DD-PBE0 on HSE06 geometries run on bixbyite In₂O₃, S replacing O, charge +1, spin 1/2, about C1 symmetry, nucleus: In with 5 O at 2.09 to 2.22 Å and 1 S at 2.81 Å, 2.81 Å from the atom with the most spin (remark: this charge is never the stable one; the isotropic part lacks core polarization) finished: A_iso(¹¹⁵In) = -48.4 MHz, axial component of the ¹¹⁵In hyperfine tensor, (A∥ − a_iso)/2 = 8.68 MHz
DFT-HSE06 run on InGaZnO4 in P2/m, Zn on Ga's site next to Zn on Ga's site, Ga and Zn ordered in rows, charge +1, spin 3/2, about Cs symmetry, nucleus: In with 6 O at 2.16 to 2.23 Å, 3.14 Å from the atom with the most spin (remark: the isotropic part lacks core polarization) finished: A_iso(¹¹⁵In) = -11.4 MHz, axial component of the ¹¹⁵In hyperfine tensor, (A∥ − a_iso)/2 = -0.18 MHz